compound  symmetry  functional  softest optical mode frequency at q = 0 (negative if unstable) [cm^-1]
InAlSbBi  R3m  SevenNet-0 (machine-learned potential)  37.45
YScN2  C2/m  MACE-MPA-0 (machine-learned potential)  157.4
ordered Cd0.6Hg0.4Se0.2Te0.8  I-4m2  Stillinger-Weber (force field)  34.75
FeNi2  Pmmm  EAM (force field)  128.1
ordered PdGe0.5Si0.5  Pmc2_1  PET-OMAD-S (machine-learned potential)  92.05
FeCo2Pt  Pmmm  EAM (force field)  74.97
SnGe4Si  Imm2  PBEsol  56.49
Ge3SSeTe  P3m1  PBEsol  -94.21